DFT results

formula	symmetry	method	remark	energy of mixing from SrNa2S2 and SrNa2Se2 in the P-3m1 structure [meV/atom]
Sr2Na4SeS3	Cm	RPA@r2SCAN	doubtful: it includes the strain energy of another functional's geometry	0.875